DFT (PBE) run on MnZnSe2 (P-6m2) (remark: doubtful) finished: DOS within ~0.2 eV of EF = 0.066 states/eV per atom, near-EF spin polarization = 74.67 %
PBE+D3(BJ) run on In2SeS (P3m1), at 3 GPa finished: change in cell volume = -7.734 %